Within r²SCAN, a pair of carbon interstitials in AlRu (space group Pm-3m, No. 221) (CsCl type structure, 108-site supercell) is found to have a C–C separation in the most stable configuration found of 5.24 Å.